Calculated properties

* Ca₃MgGe₄O₁₂ in Pm: PBEsol mean distance from the Mg site to its 10 nearest neighbours 2.477 Å